the Al vacancy on Al/Ta-terminated D022 Al3Ta(112) (ideal, unreconstructed surface) was studied in DFT-r2SCAN (remark: this method missed its lab check on pure metals' adatoms; its lowest form is Ta vacancy plus Ta on Al's site), where its migration barrier (along [11-1]) equals 2.13 eV, its activation energy of diffusion, formation plus migration (along [11-1], stoichiometric crystal at 300 °C) equals 3.38 eV, its migration barrier counted from the lowest metastable state on its path (along [11-1]) equals 1.28 eV, its migration barrier (across [11-1]) equals 1.83 eV, its activation energy of diffusion, formation plus migration (across [11-1], stoichiometric crystal at 300 °C) equals 3.07 eV and its migration barrier counted from the lowest metastable state on its path (across [11-1]) equals 0.97 eV.
Ag_i migration in Ta4N5 (tantalum nitride) (I4/m) was studied in RPBE on r2SCAN geometries (remark: not checked against measurements; a lower path may be missing), where its migration barrier (along [001]) equals 3.82 eV, its upper bound on the migration barrier (in all three dimensions) equals 4.33 eV and its solution energy at the highest saddle (against bulk Ag) equals 8.44 eV.
the Ca vacancy on Ca-terminated CrB-type CaSi(010) (ideal cut, lowest-energy termination) was studied in RPBE (remark: the same calculation in r2SCAN missed its lab check on pure metals' adatoms; uses lower magnetic states in which it wasn't relaxed), where its migration barrier (along [001]) equals 1.21 eV, its activation energy of diffusion, formation plus migration (along [001], stoichiometric crystal at 300 °C) equals 1.93 eV, its migration barrier (across [001]) equals 1.49 eV and its activation energy of diffusion, formation plus migration (across [001], stoichiometric crystal at 300 °C) equals 2.22 eV.
diffusion of the Si vacancy in bulk C54 TiSi2 was studied in RPBE (remark: the same calculation in r2SCAN missed its lab check), where its migration barrier equals 0.41 eV.
Vacancy-mediated tellurium diffusion on the silicon sublattice in diamond cubic elemental silicon (path: the lowest for long-range travel, charge 0) was studied in DFT-PBEsol (remark: a change of spin could lower the barrier), where its migration barrier equals 1.60 eV.
Within DFT-PBEsol, the silicon vacancy on the Si/Zr-terminated (111) face of ZrSi in the CrB structure (lowest-energy termination, no surface reconstruction) (remark: the same calculation in r2SCAN missed its lab check on pure metals' adatoms) is found to have a migration barrier (along [1-10]) of 3.15 eV, an activation energy of diffusion, formation plus migration (along [1-10], stoichiometric crystal at 300 °C) of 5.26 eV, a migration barrier (across [1-10]) of 3.33 eV and an activation energy of diffusion, formation plus migration (across [1-10], stoichiometric crystal at 300 °C) of 5.44 eV.
Within DFT-PBEsol, diffusion of the interstitial H along the Σ5 (310)[001] symmetric tilt grain boundary in CsCl-type IrAl (remark: not checked against measurements) is found to have a migration barrier (along [001]) of 0.31 eV, a migration barrier (along [1-30]) of 1.04 eV, a migration barrier in the easiest direction minus the bulk's of -0.24 eV and a migration barrier in the easiest direction minus the bulk's, plus the segregation energy of -1.78 eV.
Within DFT-r2SCAN, a native molybdenum interstitial in Al8Mo3 intermetallic (C2/m) (angle between the a and c axes of 101°) (remark: this method missed its lab check on diffusion in compounds; its lowest form is Mo on Al's site plus Al interstitial; a lower path may exist; the path runs obliquely to this direction) is found to have a migration barrier (along c) of 0.96 eV, an activation energy of diffusion, formation plus migration (along c, stoichiometric crystal at 300 °C) of 6.62 eV and a saddle-point energy relative to the unreconstructed defect (along c) of 0.67 eV.